Calculated properties

CuV2F12 (space group P-1), 2D sheet, 2 layers
functional: HSE06+D3(BJ)
largest local spin magnetic moment μ_spin: 0.849 μ_B

Ag2In2Sn (space group P4/mbm)
functional: GGA-PBEsol
remark: without LO-TO splitting
highest phonon wavenumber at q = 0 (without LO–TO splitting): 163 1/cm

Ru3Pt2Ag (010) surface (space group Cm), 5.4 Å film
functional: GGA-PBEsol
density of states within about 0.2 eV of the Fermi energy: 1.158 states/eV per atom

Zr8Zn4In3Ga (space group Immm)
functional: SOGGA
density of states within about 0.4 eV of the Fermi energy: 0.734 states/eV per atom

BiAlB2O6 (space group C2), Cd_{Al}, 1 in 4
functional: GGA-PBEsol
total spin magnetic moment of the cell: 1 μ_B
largest local spin magnetic moment μ_spin: 0.167 μ_B

Zr2InAl (100) surface (space group I-4m2), 4.1 Å film
functional: r²SCAN
density of states within about 0.2 eV of the Fermi energy: 0.678 states/eV per atom

V7Ge (100) surface (space group I4/mmm), 6.3 Å film
functional: HSE06
calculated band gap: 0.00 eV

Ti3GeN2 (space group P6_3/mmc), C_{N}, 1 in 16
functional: HSE06
ΔE_sub: 1.30 eV

Sb5Se8 (space group F-43m)
functional: r²SCAN
cell length a: 11.83 Å

La2AsSe (110) surface (space group P4/mmm), 6.1 Å film
functional: r2SCAN+SOC
electron work function: 2.65 eV

Zr2GaC (11-20) surface (space group R3m), 6.6 Å film
functional: HSE06
density of states within about 0.2 eV of the Fermi energy: 0.675 states/eV per atom

W3Te4 (space group R-3)
functional: r2SCAN+rVV10
remark: doubtful: it includes the strain energy of another functional's geometry
E_f: -0.05 eV per atom

In7GaP3As5 (space group P1), neutral V_{P} (site 1 of 3), 32-atom cell, from the pure elements
functional: HSE06
remark: doubtful: it includes the strain energy of another functional's geometry
formation energy: 2.89 eV

Bi2Sb2Te3 (space group R-3m), Pb_{Bi}, 1 in 8
functional: LDA
remark: doubtful: it includes the strain energy of another functional's geometry
ΔE_sub: 0.32 eV

Mg2ZrTi (110) surface (space group P4mm), 10.5 Å film
functional: r²SCAN
average nearest-neighbour interatomic distance: 2.930 Å
slab thickness d between the centres of the outermost atoms: 8.655 Å
min. internuclear distance: 2.793 Å

NbSnS2Se2 (space group P-3m1), Sb_{Sn}, 1 in 4
functional: rVV10
ΔE_sub: 0.96 eV

Fe4Co8Si3Ge (space group Pm-3m)
functional: GGA-PBEsol
mass density: 8.184 g/cm^3
average nearest-neighbour interatomic distance: 2.398 Å
cell length a: 5.570 Å
mean Ge–neighbor distance (8 nearest neighbors): 2.439 Å
mean Si–neighbor distance (8 nearest neighbors): 2.403 Å

Ca2Pd3AuGa4 (space group C222), Sn_{Ga} (site 2 of 3), 1 in 12
functional: GGA-PBEsol
remark: doubtful: the cells may differ in a second way, such as a distortion that only some of them made, so their differences needn't come from the stated change
density of states within about 0.4 eV of the Fermi energy: 0.503 states/eV per atom

In2S3, As substituting for S (site 3 of 3) in a sheet, 1 in 12
functional: GGA-PBEsol
total spin magnetic moment of the cell: 1 μ_B
largest local spin magnetic moment μ_spin: 0.434 μ_B

HfZrIr6 (space group P4/mmm), W_{Zr}, 1 in 4
functional: OFR2
density of states within about 0.4 eV of the Fermi energy: 0.649 states/eV per atom

MgScPdNi (space group F-43m), neutral V_{Pd}, 32-atom cell, from the pure elements
functional: HSE06
remark: doubtful: it includes the strain energy of another functional's geometry
formation energy: 1.97 eV

ScHf3N2 (space group P-3m1), neutral Sc_{Hf}, 36-atom cell, from the pure elements
functional: GGA-PBEsol
formation energy: -0.01 eV

MnAlSi (space group P4/nmm)
functional: GGA-PBEsol
V/N: 13.7 Å^3/atom

monoclinic NiTi (100) surface, 8.4 Å film
functional: GGA-PBEsol
electron work function: 3.21 eV

NiIn6Bi2 (10-10) surface (space group P-62m), 20.6 Å film
functional: HSE06
remark: doubtful: it includes the strain energy of another functional's geometry
surface energy σ: 0.32 J/m²

HoPtSi (space group Pnma), (100) surface, 3.5 Å film
functional: GGA-PBEsol
surface energy σ: 1.52 J/m²

GaAl7As8 (space group Pmm2)
functional: GGA-PBEsol
E_f: -0.42 eV per atom

Mg5Ag4Cu (space group P4/mmm), In substituting for Ag (8-fold site), 1 in 16
functional: vdW-DF-cx
density of states within about 0.4 eV of the Fermi energy: 0.281 states/eV per atom

CdHg3Zn4S8 (space group P3m1), Al_{Zn} (site 2 of 4), 1 in 12
functional: PET-OMat-S+D3(BJ) (machine-learned potential)
ΔE_sub: -0.15 eV

HfTiAg2 (110) surface (space group P4mm), 7.1 Å film
functional: rev-vdW-DF2
density of states within about 0.2 eV of the Fermi energy: 1.087 states/eV per atom

Ta5Si3 (space group Fmmm), Pt_{Si} (10-fold site), 1 in 12
functional: GAM
remark: doubtful: it includes the strain energy of another functional's geometry
ΔE_sub: 1.75 eV

MnRhCoGe (space group F-43m), Zn_{Rh}, 1 in 8
functional: GGA-PBEsol
cell length a: 5.846 Å
⟨dNN⟩ (dopant site, 8-fold coordination): 2.520 Å
per-atom volume change ΔV/V0: -0.075 %